ωB97M-V//ωB97X-D3(BJ) predicts that gaseous Ga(allyl) (name: (allyl)gallium) (remark: more diffuse functions might bind the anion more; the ion is at best metastable) has a proportion of Ga 4p character in the extra electron's orbital at the rearranged anion geometry of 95 % and an rms radius of the added electron's orbital after rearrangement of the anion of 2.8 Å.